First-principles data

CoPd<sub>3</sub> (P6<sub>3</sub>/mmc), +1.5% (0001) biaxial strain by GGA-PBEsol → energy relative to the unstrained cell 6.287 meV/atom, mean in-plane stress, positive in tension 4.562 GPa
ZnMgSe<sub>2</sub> (P-6m2), under uniaxial strain of +3% in the [0001] direction by GGA-PBEsol → energy relative to the unstrained cell 3.387 meV/atom, uniaxial stress, positive in tension 1.549 GPa
CuTi<sub>3</sub> (Pm-3m), -1% (110) biaxial strain by SevenNet-0 (machine-learned potential) → energy relative to the unstrained cell 1.194 meV/atom, mean in-plane stress, positive in tension -1.206 GPa
LaPtSbO6 (P312), -0.8% biaxial strain in the (10-10) plane by SevenNet-l3i5 (machine-learned potential) → energy relative to the unstrained cell 0.937 meV/atom, mean in-plane stress, positive in tension -1.303 GPa
Hg<sub>5</sub>MgSeTe<sub>5</sub> (P3m1), under uniaxial strain of -2.25% in the [1-100] direction by GGA-PBEsol → energy relative to the unstrained cell 1.851 meV/atom, uniaxial stress, positive in tension -0.840 GPa
B2Al2NP3 (P3m1), +1% uniaxial strain along [11-20], other dimensions held by PET-OMat-S (machine-learned potential) → energy relative to the unstrained cell 0.892 meV/atom, uniaxial stress, positive in tension 2.137 GPa
C<sub>8</sub>H<sub>7</sub>ClO<sub>2</sub>Ru (P-1), +3% (001) biaxial strain by rVV10 → energy relative to the unstrained cell 0.887 meV/atom, mean in-plane stress, positive in tension 0.427 GPa
Al<sub>3</sub>Ga<sub>2</sub>P<sub>5</sub> (R3m), under uniaxial strain of +2.4% in the [11-20] direction by PET-MAD-S 1.6 (machine-learned potential) → energy relative to the unstrained cell 4.469 meV/atom, uniaxial stress, positive in tension 2.895 GPa
beta-lead dioxide, +1% (001) biaxial strain by SCAN+rVV10 → energy relative to the unstrained cell 1.092 meV/atom, mean in-plane stress, positive in tension 1.688 GPa
cesium sodium scandium chloride double perovskite (Fm-3m), +1% (001) biaxial strain by PET-MAD-S 1.6 (machine-learned potential) → energy relative to the unstrained cell 0.882 meV/atom, mean in-plane stress, positive in tension 0.468 GPa
L12 Al<sub>3</sub>Pu, +3% (001) biaxial strain by MACE-MPA-0 (machine-learned potential) → energy relative to the unstrained cell 15.86 meV/atom, mean in-plane stress, positive in tension 4.066 GPa
Pd<sub>4</sub>FeMn<sub>3</sub> (P2/m), -1% (001) biaxial strain by PET-OMat-S (machine-learned potential) → energy relative to the unstrained cell 2.287 meV/atom, mean in-plane stress, positive in tension -2.537 GPa
RbCaH3 (Pm-3m), +2.4% biaxial strain in the (001) plane by PET-OMat-S (machine-learned potential) → energy relative to the unstrained cell 3.600 meV/atom, mean in-plane stress, positive in tension 1.206 GPa
GaFeCr<sub>2</sub>N (P4/mmm), +1.2% (001) biaxial strain by GGA-PBEsol → energy relative to the unstrained cell 5.016 meV/atom, mean in-plane stress, positive in tension 6.234 GPa
ScZn3AlO6 (R3m), -2.25% biaxial strain in the (11-20) plane, other dimensions held by GGA-PBEsol → energy relative to the unstrained cell 15.72 meV/atom, mean in-plane stress, positive in tension -9.574 GPa
NbNaS<sub>2</sub> (P-6m2), -3% biaxial (0001) strain at constant perpendicular cell length by GGA-PBEsol → energy relative to the unstrained cell 23.35 meV/atom, mean in-plane stress, positive in tension -7.552 GPa